First-principles data

VSe₂ (Pa3̄) by r²SCAN+D4 -> total magnetic moment per atom 1.0 Bohr magnetons per atom
Ca₂Al₅F₁₉ (P2₁/m) by r2SCAN -> incompressibility 61 GPa